## reaction Pt(MeCp)(CH3)3* + H* → Pt(CH3)3* + MeCpH* on Pt(111), MeCpH: 1-methylcyclopentadiene
optB88-vdW//rev-vdW-DF2 results
remark: the same calculation in rev-vdW-DF2 missed its lab check; only an estimate, as no saddle converged
transition-state energy relative to the separately adsorbed reactants: 0.80 eV

## reaction NH* + O* → OH* + N* on Al/Cu-terminated θ-CuAl2(101)
rev-vdW-DF2 results
remark: this method missed its lab check
transition-state energy relative to the separately adsorbed reactants: 1.37 eV